Computed values

[DFT (r2SCAN)] BaNb3O9RbTa2 [P4mm]: density = 7.89 g/cm³, energy above competing phases = 2 meV/atom, cohesive energy = 6.70 eV/atom, states at Fermi level = 0.18 per eV per atom
[DFT (r2SCAN)] L21 AlIr2Mn: density = 14.12 g/cm³, energy above competing phases = 18 meV/atom, cohesive energy = 6.01 eV/atom, states at Fermi level = 0.44 per eV per atom
[DFT (r2SCAN)] Ni3IrAs3Se5 [P1]: density = 7.81 g/cm³, energy above competing phases = 29 meV/atom, cohesive energy = 3.89 eV/atom, states at Fermi level = 0.11 per eV per atom
[DFT (r2SCAN)] Mo3O16SbSn3V [Cmm2]: density = 6.39 g/cm³, energy above competing phases = 81 meV/atom, cohesive energy = 5.24 eV/atom, states at Fermi level = 0.27 per eV per atom
[r2SCAN+rVV10] C4KTe4Zr6 [P2/m]: density = 6.05 g/cm³, energy above competing phases = 90 meV/atom, cohesive energy = 6.17 eV/atom, states at Fermi level = 0.38 per eV per atom
[DFT (r2SCAN)] Bi3C4Hf5 [C2/m]: density = 11.56 g/cm³, energy above competing phases = 54 meV/atom, cohesive energy = 6.53 eV/atom, states at Fermi level = 0.22 per eV per atom
[DFT (r2SCAN)] Li9N16Ta11 [R-3m]: density = 10.89 g/cm³, energy above competing phases = 79 meV/atom, cohesive energy = 6.12 eV/atom, states at Fermi level = 0.15 per eV per atom
[DFT (r2SCAN)] Al8Ni7Sr [P63/mmc]: density = 5.25 g/cm³, energy above competing phases = 33 meV/atom, cohesive energy = 4.53 eV/atom, states at Fermi level = 0.43 per eV per atom
[DFT (r2SCAN)] AlRu3 [P63/mmc]: density = 9.97 g/cm³, energy above competing phases = 242 meV/atom, cohesive energy = 5.73 eV/atom, states at Fermi level = 1.02 per eV per atom
[DFT (r2SCAN)] Ag5Mg2Pt13 [C2/m]: density = 16.56 g/cm³, energy above competing phases = 42 meV/atom, states at Fermi level = 0.78 per eV per atom
[DFT (PBEsol)] Co3Ge [P-6m2]: density = 9.04 g/cm³, energy above competing phases = 250 meV/atom, states at Fermi level = 0.68 per eV per atom
[DFT (r2SCAN)] Na4Mg4GaAl3H24 [P-31c]: density = 1.54 g/cm³, energy above competing phases = 30 meV/atom, cohesive energy = 2.43 eV/atom
[DFT (r2SCAN)] Hf4KN7Zr2 [R-3m]: density = 9.66 g/cm³, energy above competing phases = 36 meV/atom, cohesive energy = 6.87 eV/atom, states at Fermi level = 0.22 per eV per atom
[DFT (PBEsol)] C4Hf2Pb2SnZr4 [P-6m2]: density = 9.75 g/cm³, energy above competing phases = 24 meV/atom, states at Fermi level = 0.24 per eV per atom
[r2SCAN+rVV10] Sm3Sc(HO2)(SeO4)4(OH)3·4H2O [P1]: density = 4.16 g/cm³, energy above competing phases = 26 meV/atom
[DFT (r2SCAN)] CrAlSi [Fdd2]: density = 4.66 g/cm³, energy above competing phases = 60 meV/atom, cohesive energy = 4.09 eV/atom, states at Fermi level = 0.21 per eV per atom